Computed values

Compound	Space group	Theory	Density [g/cm³]	Cohesive energy [eV/atom]	States at Fermi level [per eV per atom]
Nb₂O	P3̄1m, trigonal	r2SCAN meta-GGA	8.17	6.51	0.418